When IrNaS₂ [R3̄m] is calculated with WC, the atomic volume is 18 Å^3/atom.
When GeTi₃C₃Sn [Amm2] is calculated with DFT-PBEsol, the atomic volume is 16 Å^3/atom.
When VLiF₆ [C2/m] is calculated with DFT-PBEsol, the calculated electronic band gap is 3.1 eV.
When HgZn3S4 [P-4m2] is calculated with DFT-PBEsol, the formation enthalpy is -0.6 eV/atom.